ZnHg₄Se₅ (R3m, No. 160) by Stillinger-Weber (force field) -> volume 26.9 Å³ per atom
ScInN₂ (Pmmn, No. 59) by PBE -> volume 12.4 Å³ per atom
Ge₄TeSe₃ (R3m, No. 160) by r²SCAN -> volume 25.1 Å³ per atom
Ge₂SiC (P3m1, No. 156) by PBE -> volume 17.0 Å³ per atom